Simulation summary

With HSE06 hybrid DFT, we obtain for silicon substituting for tin (SiSn) in rutile tin dioxide (in its lowest form at each charge) (remark: the supercell may bias an open shell's anisotropy; not checked against measurements) a slope of the formation energy with tensile biaxial strain in the (001) plane (charge +1, Fermi level at the valence band top) of 125 meV/% and a slope of the formation energy with tensile strain under uniaxial stress along [100] (charge +1, Fermi level at the valence band top) of 26 meV/%.
Calculations on SiCl3N(CH3)2* → N(CH3)2* + SiCl3* on the Si-terminated (10-11) surface of hexagonal MoSi2 with harmonic transition-state theory on r2SCAN+rVV10//rev-vdW-DF2 (remark: the same calculation in rev-vdW-DF2 missed its lab check on barriers) yield a log10 of the forward rate constant in s⁻¹ (200 °C) of -0.1, a log10 of the forward rate constant in s⁻¹ (300 °C) of 1.8, a log10 of the forward rate constant in s⁻¹ (400 °C) of 3.2, a log10 of the backward rate constant in s⁻¹ (300 °C, per site at unit coverages) of -2.2 and a log10 of the reaction probability per collision from the gas (300 °C) of -10.1.
With HISS, we obtain for interstitial H near the interface of Al2O3 on 4H-SiC(0001) (4.9 Å into the amorphous Al2O3 from interface 1, the Si face, (0001), of 4H-SiC against Al2O3, bonded to 1 O at charge +1, bonded to 2 Al at charge -1) (remark: one site in one model; a metastable level in HSE06; its depth differs with its charge; the same calculation in HSE06 missed its lab check) a transition level above valence band of 4H-SiC (0/-1) of 0.35 eV.
With r2SCAN with HSE06 band edges, we obtain for interstitial Ar in zinc-blende GeSi (F-43m) (remark: a lower state may be missing) an only stable charge of 0.00 e.
With r2SCAN+rVV10, we obtain for the reaction C=C + HF → C(F)-CH of one molecule with one C=C bond in amorphous C96H54 (a-C:H, [H] = 36 at.%) (at one 1.34 Å bond picked as typical, with the attacked C bonded to 3 C, and the double bond's other C to 1 H and 2 C at angles of 118° and 118° to the bond, at the transition state) (remark: the glass is a bond-switching model) a Bader charge of the attacked C of -0.04 e, a Bader charge of the double bond's other C of -0.08 e, a Bader charge of the molecule's F of -0.73 e and a Bader charge of the transferred H of 0.41 e.
Calculations on a free-standing (100) nanofilm (thickness 0.48 nm) of cubic W (tungsten) (Im-3m, cubic) (3 atomic layers) with RPBE on rescaled r2SCAN geometries (remark: functionals differ widely on its moments) yield a density of states at the Fermi level of 1.41 states/(eV atom).
With RPBE, we obtain for Zr on Ni's site in Ni (Fm-3m) (remark: this method missed its lab check) an isotropic principal value of the elastic dipole (positive if it expands the crystal) of 11.1 eV.
Calculations on hydrogen at an interstitial site adjacent to boron substituting for aluminum (H_i–B_Al) in wurtzite aluminum nitride (P63mc, hexagonal) (charge -1, atom: N with 1 B at 1.63 Å and 3 Al at 1.90 to 1.92 Å, 1.6 Å from the defect) with r2SCAN ΔSCF (remark: such values missed their lab check) yield a core-level N 1s binding-energy shift (relative to the perfect crystal) of -0.28 eV, an initial-state part of the N 1s shift (relative to the perfect crystal) of -0.20 eV and a final-state (screening) part of the N 1s shift (relative to the perfect crystal) of -0.08 eV.
With r2SCAN+rVV10, we obtain for Re on Sn's site in alpha-SnO (P4/nmm) (remark: the spin is unsure) a unpaired electrons (charge 0) of 3 and a local moment on the Re atom (charge 0, in its PAW sphere) of 2.46 μB.
With DFT (PBEsol), we obtain for polar orthorhombic (Pca21) ZrO2 with Tb on 6.25% of the cation sites and compensating vacancies on 1.56% of the O sites (stress-free, one quasi-random Zr30Tb2O63 cell, single domain, axis 1 the long one and 3 along the polarization as counted from fluorite) (remark: not checked against measurements) an elastic constant C11 of 346 GPa, an elastic constant C22 of 366 GPa, an elastic constant C33 of 368 GPa, an elastic constant C23 of 130 GPa, an elastic constant C13 of 117 GPa and an elastic constant C12 of 145 GPa.
With PBE0-D3(BJ)//ωB97X-D3(BJ), we obtain for Ir(allyl)(g) → Ir(g) + allyl(g) (remark: not checked against measurements; includes a large, rough spin-orbit shift) a bond dissociation energy at 0 K of 3.00 eV.
With LAK on r2SCAN geometries, we obtain for an In atom (bonded to 5 O; to 6 O without the defect; 3.15 Å from the defect) at interstitial H (charge -1; as a hydroxyl; nearest metals Zn at 2.4 Å, Zn at 2.4 Å, Zn at 2.6 Å, In at 2.9 Å and In at 3.0 Å) in amorphous indium gallium zinc oxide with an atomic ratio of In:Ga:Zn = 2:1:2 (remark: such values missed their lab check, which had only other elements; a learned potential made the glass; it may ionize in a larger cell; metals trap two of the electrons, and in HSE06 such forms are almost never as stable as charge +1; includes a lasting rearrangement of the glass) a quadrupole coupling C_Q of ¹¹⁵In of 242 MHz.